Simulation summary

CrNaCsCl6 (P312, No. 149) by r2SCAN → largest single-site spin moment (m_max) 2.268 Bohr magnetons
TiZrAs2 (R-3m, No. 166) by LDA → calculated electronic band gap 0.0 eV
KTlH2F4 (I422) by AFQMC → cohesive energy 3.514 eV/atom
Ga2ZnGeO6 (P-3m1, No. 164) by r2SCAN+D3(BJ) (remark: without LO-TO splitting) → highest phonon wavenumber at q = 0 (without LO–TO splitting) 829 cm^-1